Computed values

zinc blende AlAs, aluminum-site nickel (Ni_Al) by HSE06 (remark: less sure for a partly filled d or f shell; a charge may not be stable; this method missed its lab check) → trap level Et − Ev (2−/−) 1.97 eV, trap depth Ec − Et (2−/−) 0.12 eV
gaseous HfFCl2, name: dichlorofluorohafnium by ωB97X-D3(BJ) → Hirshfeld partial charge on hafnium 0.67 e, Hirshfeld partial charge on fluorine -0.26 e, q_Hirshfeld per Cl atom -0.20 e, integrated spin density on the Hf atom (Hirshfeld partitioning) 0.95, integrated spin density on the F atom (Hirshfeld partitioning) 0.01, Hirshfeld spin population on each Cl atom 0.02
chlorinated monoclinic HfO2(-111), with 9.2 Cl per nm², reaction Hf(NMe2)2* + Cl* + HNMe2(g) → Hf(NMe2)3* + HCl(g) at a top Hf atom (originally bonded to 4 O and 3 Cl), 1.31 nm² cell by rev-vdW-DF2//r2SCAN+rVV10 (remark: not checked against measurements; includes the strain of a crowded layer; may include a rearrangement of the surface) → reaction energy of the ligand uptake step 1.18 eV
polar orthorhombic (Pca21) ZrO2 with K on 6.25% of the cation sites and compensating vacancies on 4.69% of the O sites, stress-free, one quasi-random Zr30K2O61 cell by HSE06 (remark: not checked against measurements; a more distorted form of the stress-free polar phase is lower) → ⟨ε∞⟩ 4.51
interstitial hydrogen close to the interface of nitridated SiO2 on the polar faces of 4H-SiC, 2.1 Å into the 4H-SiC from interface 2, the C face, (000-1), of 4H-SiC against nitrided SiO2, bonded to 1 C at charge +1, bonded to 1 C at charge -1 by HSE06 (remark: one site in one model) → total spin moment in charge state 0 1 μ_B, closest-neighbor bond length of the H atom, to C, charge state 0 1.106 Å, atomic charge of H in the intrinsic atomic orbital basis, charge state 0 0.19 e, Hirshfeld spin population of the most spin-polarized atom, C, charge state 0 0.53 μ_B
individual Mo adatom on a one-atom-thick Ru overlayer lattice-matched to its Mo(110) substrate by r2SCAN+rVV10 (remark: the added element's arrangement is assumed) → shortest interatomic distance to Ru at the top of the lowest hopping barrier 2.37 Å, transition-state height above the clean surface's topmost atom, for the lowest-barrier hop 1.14 Å, Bader charge at the transition state of the lowest-barrier hop 0.47 e, magnitude of the adatom's Hirshfeld magnetic moment (spin only) at the easiest hop's transition state 0.00 μ_B
free-standing α-Al2O3(0001) slab (corundum, R-3c) with 8 cation layers, orientation given for a 4.8 × 4.8 × 13.0 Å bulk cell, each surface carrying 2 adsorbed H2O per 20 Å² by r2SCAN+rVV10 (remark: not checked against measurements) → percentage change from bulk in the separation of cation layers 1 and 2 (labelled from the surface inwards, mean of upper and lower faces) -8.9 %, percentage change from bulk in the separation of cation layers 2 and 3 (labelled from the surface inwards, mean of upper and lower faces) 2.5 %, percentage change from bulk in the separation of cation layers 3 and 4 (labelled from the surface inwards, mean of upper and lower faces) 0.0 %, percentage change from bulk in the separation of cation layers 4 and 5 (labelled from the surface inwards, mean of upper and lower faces) -0.1 %
Cu2O(100) with 5.6 bridging OH/nm² (model of native copper oxide), reaction Mo(C6H6)2 → Mo(C6H6)* + C6H6, 1.43 nm² surface unit cell by rev-vdW-DF2//r2SCAN+rVV10 (remark: r2SCAN+rVV10 missed its lab check on barriers; a higher saddle may lie on the way; a lower path may exist; a structure isn't fully relaxed; an unconfirmed saddle; its electronic state is in doubt) → ETS − E(separated reactants) 0.89 eV